Calculated properties

Task: estimate the r²SCAN result for tetragonal Y4TaN5(110) surface [No. 79] (5.3 Å thick).
Answer: vacuum work function 2.53 eV

Q: What does HSE give for the (101) surface of Nb2Pt [I4/mcm] (8.0 Å film)?
A: The vacuum work function is 4.25 eV.

Task: estimate the v2-sregTM result for tetragonal Ir2PdGa3(110) surface [No. 123] (8.2 Å thick).
Answer: vacuum work function 4.94 eV

Task: estimate the r²SCAN result for monoclinic Ag4Cu3(110) surface [No. 12] (10.9 Å thick).
Answer: vacuum work function 4.25 eV

Task: estimate the LDA result for a thin film exposing the (110) face of Ti3Co2Cu (~8 Å thick, outermost Co replaced by Ir) (remark: doubtful).
Answer: vacuum work function 3.90 eV

Q: What does HISS give for orthorhombic Ti3TaW4(010) surface [No. 35] (9.0 Å thick)?
A: The vacuum work function is 4.86 eV.

Task: estimate the HISS result for the (110) surface of Hf5Fe4Cu [P4/mmm] (8.7 Å film) (remark: doubtful).
Answer: vacuum work function 4.32 eV

Task: estimate the HSE result for a thin film exposing the (100) face of BaSr8Ca4 (thickness ≈ 7 Å, indices referred to the ordered cell, Na substituted for the outermost Ca).
Answer: vacuum work function 2.55 eV